Simulation summary

DFT (PBEsol) gives NiCu₅ (P2/m, no. 10) a wavenumber of the lowest-lying optical phonon at the Brillouin zone centre (negative if imaginary) of 105.0 cm^-1.